| Formula | Symmetry | Theory | Shear elastic modulus [GPa] | Young's modulus (Y) [GPa] |
|---|---|---|---|---|
| NbMoB | Cmcm | DFT-PBEsol | 160 | 403 |
| BaSeF6 | R-3m | r²SCAN+rVV10 | 26 | 69 |
| Cs2RbAs2Cl9 | P-3m1 | r²SCAN+rVV10 | 10 | 26 |
| Ba3Sc2O6 | I4/mmm | r²SCAN+rVV10 | 50 | 129 |
| K3GdI6 | C2 | r²SCAN+rVV10 | 4 | 11 |
| ZrSi2O6 | C2/c | r²SCAN+rVV10 | 58 | 145 |
| Li8AgTa7O24 | P1 | DFT (r2SCAN) | 57 | 137 |
| BaMg3Pb9 | C2/m | DFT (r2SCAN) | 10 | 27 |
| Sc5N4 | C2/m | DFT-PBEsol | 129 | 309 |
| ScCoB4 | Pbam | DFT (r2SCAN) | 186 | 441 |
| rhodium diarsenide | P2_1/c | r²SCAN+rVV10 | 93 | 232 |
| ordered Sc0.25Al0.75N | Pm | r²SCAN+rVV10 | 92 | 238 |
| CaTiMo(AsO4)3 | R3c | r²SCAN+U | 44 | 116 |
| Rb2SiTe5 | I4/mcm | r²SCAN+rVV10 | 11 | 27 |
| FeCoB2 | Pmc21 | DFT (r2SCAN) | 155 | 392 |
| orthorhombic lanthanum titanium trioxide | - | r²SCAN+rVV10 | 73 | 191 |
| PrAuGe | P63mc | DFT (r2SCAN) | 44 | 114 |
| La5B2N6 | C2/m | DFT (r2SCAN) | 72 | 184 |
| V2Pt3 | I4/mmm | DFT (r2SCAN) | 115 | 295 |
| Ho6Cu2Al | Immm | DFT (r2SCAN) | 28 | 73 |
| Zr5ZnSb3 | P6_3/mcm | DFT (r2SCAN) | 75 | 187 |
| ilmenite magnesium metastannate | - | DFT (r2SCAN) | 85 | 216 |
| Ca2AsI | R-3m | r²SCAN+rVV10 | 23 | 57 |
| Li3GaSiO5 | Pna2_1 | DFT (r2SCAN) | 52 | 131 |
| NiAs-type CoSb | P63/mmc | DFT (r2SCAN) | 76 | 185 |
| AgFeMo2O8 | C2/c | r²SCAN+rVV10 | 23 | 57 |
| ordered ZnSn0.5Si0.5P2 | I-4 | r²SCAN+rVV10 | 50 | 125 |
| SrRh2Ga3 | P6/mmm | DFT (r2SCAN) | 42 | 111 |
| Sr16CoSc7W8O48 | P1 | r²SCAN+U | 75 | 194 |
| Na3Au2Sn | Fmm2 | DFT (r2SCAN) | 11 | 29 |
| Na2PdSe2 | Cmc21 | DFT (r2SCAN) | 15 | 39 |
| Hf3Mo2Ge3 | P6_3/mcm | DFT (r2SCAN) | 71 | 187 |